Zn₂SnO₄(100) [spinel (110)]/SrAl₄O₇(001) heterojunction | r2SCAN+rVV10 with HSE06 band edges | valence band offset Ev(film) − Ev(substrate) 0.313 eV | conduction band offset Ec(film) − Ec(substrate) -2.46 eV
BaF₂(111)/monoclinic BiVO₄(010) | r2SCAN+rVV10 | work of separation W_sep 0.706 J m⁻² | shortest film–substrate distance 2.26 angstrom | interface dipole potential -1.24 eV
baddeleyite-type ZrO₂(001) covered by RuAl(110) | r2SCAN+rVV10 (remark: this method failed a lab check: a work of adhesion's change between two substrates) | work of separation W_sep 1.87 J m⁻² | work of adhesion Wad (at most 2γ_metal) 1.87 J m⁻² | wetting angle 108 deg
P-3m1 BaMg2Bi2(0001) on P-1 In4Sn3O12(001) | r2SCAN+rVV10 | work of separation W_sep 2.26 J m⁻² | shortest film–substrate distance 1.93 angstrom | interface dipole potential -2.07 eV
GeSe/In2Se3-tet heterobilayer | r2SCAN+rVV10 with HSE06 band edges | conduction band offset Ec(top layer) − Ec(bottom layer) 0.825 eV
Hf3TiN4 (space group R-3m) | DFT-r2SCAN | density 11.95 g/cc | energy relative to competing phases 43 meV atom⁻¹ | cohesive energy per atom 7.25 eV atom⁻¹ | density of states at the Fermi energy 0.32 per eV per atom
KGdThTe₆ (space group Imm2) | DFT-r2SCAN | net magnetization 0.00 μB per atom
PaCl₅(110)/Si(111) | r2SCAN+rVV10 | shortest film–substrate distance 2.20 angstrom
P63/mmc C(0001) on I-42d ZnSnSb2(101) | r2SCAN+rVV10 | shortest film–substrate distance 3.54 angstrom | interface dipole potential -0.180 eV
ZrSSe/MoSe₂ heterobilayer | r2SCAN+rVV10 | E_bind 15.6 meV/Å^2 | interlayer spacing 3.47 angstrom | interface dipole energy 0.0880 eV
P-6m2 WC(10-10) on P42/mnm FeF2(001) | r2SCAN+rVV10 | shortest film–substrate distance 1.96 angstrom | interface dipole potential 1.67 eV
LaBi(100)/HoRh(110) | r2SCAN+rVV10 | work of separation W_sep 1.70 J m⁻² | shortest film–substrate distance 2.80 angstrom | work function difference (film minus the substrate) -0.00949 eV
F-43m AlP(100) on P63mc InN(10-10) | r2SCAN+rVV10 with HSE06 band edges | valence band offset Ev(film) − Ev(substrate) 0.380 eV | conduction band offset Ec(film) − Ec(substrate) 1.96 eV
Ba3Sn2S7 (space group P21/c) | r2SCAN+rVV10 | net magnetization 0.00 μB per atom
Pnnm FeAs2(101) on Pm-3m BaSnO3(100) | r2SCAN+rVV10 with HSE06 band edges | valence band offset Ev(film) − Ev(substrate) 1.61 eV | conduction band offset Ec(film) − Ec(substrate) 0.350 eV
Zr(0001)/InAs(111)A | r2SCAN+rVV10 (remark: this method failed a lab check: work of separation) | work of separation W_sep 2.65 J m⁻²
Bi₄Ge₃O₁₂(110)/NaLuS₂(101̄1) | r2SCAN+rVV10 | work of separation W_sep 1.15 J m⁻² | shortest film–substrate distance 2.08 angstrom | interface dipole potential 0.105 eV
film of Er₃Si₅ on Ga₂AsSb(110) | r2SCAN with HSE06 band edges (remark: this method failed a lab check: a barrier's change between two contacts on one III–V crystal; this method failed a lab check: a barrier's change between two nitrides or other such compounds on Si or Ge; 4f levels left out) | n-type barrier height 0.0744 eV | p-type barrier height 0.337 eV
Ir₂P(100) on a WO₃(001) substrate | r2SCAN+rVV10 with HSE06 band edges (remark: this method failed a lab check: a barrier's change between two metals on one substrate) | n-type barrier height -0.328 eV | p-type barrier height 1.99 eV
In2Se3-tet/Bi₂Te₂S heterobilayer | HSE06 with r2SCAN's spin-orbit shift | calculated band gap Eg of the top layer 1.50 eV
Fm-3m Pt(110) on Fd-3m TiW(111) [bcc (111)], fit 4 | r2SCAN+rVV10 | work of separation W_sep 7.51 J m⁻² | shortest film–substrate distance 2.52 angstrom | work function difference (film minus the substrate) 2.10 eV
Ga₀.₅In₀.₅As/In₀.₈₇₅Al₀.₁₂₅As₀.₃₁₂₅P₀.₆₈₇₅ heterostructure on InP(001) | HSE06 with spin–orbit coupling | conduction band offset Ec(second layer) − Ec(first layer) 0.310 eV | valence band offset Ev(first layer) − Ev(second layer) 0.326 eV | calculated band gap Eg of the first layer 0.652 eV | calculated band gap Eg of the second layer 1.29 eV
Cu(100) on a CaAl₄O₇(100) substrate | r2SCAN+rVV10 with HSE06 band edges (remark: this method failed a lab check: a barrier's change between two metals on one substrate) | n-type barrier height 2.05 eV | p-type barrier height 3.83 eV
CdAs₂(100)/CsS(101) heterojunction | r2SCAN+rVV10 with HSE06 band edges | valence band offset Ev(film) − Ev(substrate) 0.897 eV | conduction band offset Ec(film) − Ec(substrate) -0.897 eV
WSi₂(001)/trigonal SiO₂(011̄1) | r2SCAN+rVV10 | shortest film–substrate distance 1.66 angstrom
LiNi₄Zn₈ (space group I4/mmm) | DFT-r2SCAN | −ΔE for reaction with Mg(s) 0.35 eV per Mg atom | weight gain in the first step of magnesium uptake 8.5 %
PbTi₃O₇(001)/HfSiO₄(100) heterojunction | r2SCAN+rVV10 with HSE06 band edges | valence band offset Ev(film) − Ev(substrate) 1.39 eV | conduction band offset Ec(film) − Ec(substrate) -2.61 eV
Nb3Mo5 (space group Im-3m), partner: Ru(0001), face: (1 1 0) | DFT-r2SCAN | adhesion work on the Ru(0001) surface (r2SCAN meta-GGA) 4.84 J m⁻² | Wad/W_coh with Ru(0001) (r2SCAN) 0.861
Ca₂Si(100)/Ba₂SnO₄(001) heterojunction | r2SCAN+rVV10 with HSE06 band edges | valence band offset Ev(film) − Ev(substrate) 4.18 eV | conduction band offset Ec(film) − Ec(substrate) 0.432 eV
Hf₅N₂ (space group C2/c) | DFT-r2SCAN | enthalpy of formation -1.16 eV atom⁻¹
P63/mmc AgCoO2(10-10) on P42/mnm GeO2(110) | r2SCAN+rVV10 with HSE06 band edges | valence band offset Ev(film) − Ev(substrate) 2.31 eV | conduction band offset Ec(film) − Ec(substrate) 1.35 eV
Ca₂Ga₂O₅(010)/NaMgF₃(001) heterojunction | r2SCAN+rVV10 with HSE06 band edges | valence band offset Ev(film) − Ev(substrate) 3.38 eV | conduction band offset Ec(film) − Ec(substrate) -2.23 eV